compound & symmetry & case & method & remark & result \\
\hline
GePSbZn & Cm & - & SG4 & - & V/N 23.5 Å³/atom \\
Al4As4InSb & R3m & keeping the InAl4P4Sb lattice & r2SCAN & without LO-TO splitting & top zone-centre optical mode 417 cm^-1 \\
Cu2S2SnTe2Zn & Fmm2 & - & rev-vdW-DF2 & doubtful: it includes the strain energy of another functional's geometry & ΔEf -0.32 eV/atom \\
Ag2FeSnS4 & Fmm2 & - & r2SCAN & - & maximum local spin moment 3.362 μ_B \\
As3Ca4Cs & P4/mmm & - & GW (G0W0@r2SCAN) & - & calculated VBM–CBM gap 1.64 eV \\
Hf3CB2 & I4/mmm & - & PBEsol & - & V/N 13.2 Å³/atom \\
MoVTe4 & P-6m2 & -3% uniaxial strain along [1-100] & LDA & - & maximum local spin moment 1.148 μ_B \\
CdO5SiSn & C2/c & at 4 GPa & MGGAC & - & calculated minimum direct band gap 3.732 eV \\
Ni4Pt & I4/m & ε_[110] = -3%, uniaxial & PBEsol & - & frequency of the lowest Γ-point optical mode (negative values denote imaginary frequencies) 160.5 cm^-1 \\
CrMo2Pt8W & I4/mmm & - & r2SCAN-L & - & ΔEf -0.28 eV/atom \\
IrNi & P4/mmm & - & N12 & - & electronic DOS in a window of about ±0.2 eV centered on the Fermi energy 1.203 states/eV per atom; ⟨vF⟩ 3.694 10⁵ m/s; direction-averaged ωp 7.228 eV; bare in-plane plasma frequency ωp,ab 7.485 eV; c-axis unscreened plasma energy 6.683 eV; ρ0λ averaged over transport directions 4.891 10⁻¹⁶ Ω m² \\
PbSSnTe & P21/m & - & HSE06 & - & average nearest-neighbor distance around S (CN = 6) 3.008 angstrom \\